{"formula": "Y7TiW7SiO32", "sg": "P1", "xc": "r2SCAN+U", "mass density [g/cm3]": 7.04}
{"formula": "SrIn2GeN4", "sg": "I-42m", "xc": "r2SCAN+rVV10", "mass density [g/cm3]": 6.38, "energy above the lowest-energy combination of other phases [meV atom⁻¹]": 60, "cohesion energy [eV per atom]": 4.23}
{"formula": "CsTa18Nb4S4", "sg": "P4/mmm", "xc": "r²SCAN", "mass density [g/cm3]": 12.20, "energy above the lowest-energy combination of other phases [meV atom⁻¹]": 9, "cohesion energy [eV per atom]": 7.11, "density of states at the Fermi level [per eV per atom]": 0.82}
{"formula": "CsBaPtAu2", "sg": "Cmcm, no. 63", "xc": "r²SCAN", "mass density [g/cm3]": 9.01, "energy above the lowest-energy combination of other phases [meV atom⁻¹]": 72, "cohesion energy [eV per atom]": 3.61, "density of states at the Fermi level [per eV per atom]": 0.51}
{"formula": "Ni3Au2Al4", "sg": "I4/mmm, no. 139", "xc": "r²SCAN", "mass density [g/cm3]": 9.40, "energy above the lowest-energy combination of other phases [meV atom⁻¹]": 21, "cohesion energy [eV per atom]": 4.45, "density of states at the Fermi level [per eV per atom]": 0.33}
{"formula": "GaAsO4", "sg": "P2/c, no. 13", "observed": "GaAsO4 (hexagonal, P3121): density = 4.2 g/cm³", "xc": "r²SCAN", "mass density [g/cm3]": 4.27, "energy above the lowest-energy combination of other phases [meV atom⁻¹]": -56, "cohesion energy [eV per atom]": 4.49}
{"formula": "Cd2TeS", "sg": "Pna2_1, no. 33", "xc": "r2SCAN+rVV10", "mass density [g/cm3]": 5.42, "cohesion energy [eV per atom]": 2.68}
{"formula": "Zr8V7Ge8", "sg": "P-4m2", "xc": "r²SCAN", "mass density [g/cm3]": 6.81, "cohesion energy [eV per atom]": 5.43, "density of states at the Fermi level [per eV per atom]": 0.443}
{"formula": "BaThSc2OsGeN", "sg": "P4/nmm, no. 129", "xc": "r²SCAN", "mass density [g/cm3]": 7.85, "energy above the lowest-energy combination of other phases [meV atom⁻¹]": 109, "cohesion energy [eV per atom]": 5.63, "density of states at the Fermi level [per eV per atom]": 0.35}
{"formula": "YPt3Cu6Au3", "sg": "Imm2", "xc": "r²SCAN", "mass density [g/cm3]": 14.12, "energy above the lowest-energy combination of other phases [meV atom⁻¹]": 25, "cohesion energy [eV per atom]": 4.55, "density of states at the Fermi level [per eV per atom]": 0.31}
{"formula": "LaNbO3", "sg": "Pnma, no. 62", "case": "nonmagnetic calculation", "xc": "r²SCAN", "mass density [g/cm3]": 7.02, "cohesion energy [eV per atom]": 6.81, "density of states at the Fermi level [per eV per atom]": 0.509}
{"formula": "ErCuO2", "sg": "P6_3/mmc, no. 194", "xc": "HSE", "mass density [g/cm3]": 7.32, "energy above the lowest-energy combination of other phases [meV atom⁻¹]": -10}
{"formula": "Y3SbO7", "sg": "Cmcm", "xc": "r²SCAN", "mass density [g/cm3]": 5.71, "energy above the lowest-energy combination of other phases [meV atom⁻¹]": -53, "cohesion energy [eV per atom]": 6.39}
{"formula": "Ti2Sb2O", "sg": "P4/mmm, no. 123", "xc": "r²SCAN", "mass density [g/cm3]": 5.32, "cohesion energy [eV per atom]": 4.73, "density of states at the Fermi level [per eV per atom]": 0.314}
{"formula": "KBa2IrO6", "sg": "P2_1/c, no. 14", "xc": "r²SCAN", "mass density [g/cm3]": 6.15, "energy above the lowest-energy combination of other phases [meV atom⁻¹]": 12, "cohesion energy [eV per atom]": 4.81}
{"formula": "TlCd2O2(BO3)", "sg": "Pbam, no. 55", "xc": "r²SCAN", "mass density [g/cm3]": 7.49, "energy above the lowest-energy combination of other phases [meV atom⁻¹]": 6, "cohesion energy [eV per atom]": 4.26}